Calculated properties

| formula | system | method | remark | ¹⁷O quadrupolar coupling constant C_Q [MHz] |
|---|---|---|---|---|
| a-InGaZnO4 (cooling rate 3 K/ps) | O atom (bonded to 3 In and 1 Ga; 2.52 Å from the defect) at an O vacancy holding one H (charge -1; as H on metal; the missing O was bonded to 2 In and 1 Ga; nearest metals Ga at 1.7 Å, In at 1.8 Å, In at 2.2 Å, Ga at 3.3 Å and Zn at 3.5 Å) | LAK on r2SCAN geometries | such values missed their lab check; a learned potential made the glass; it may ionize in a larger cell; metals trap two of the electrons, and in HSE06 such forms are almost never as stable as charge +1 | 3.87 |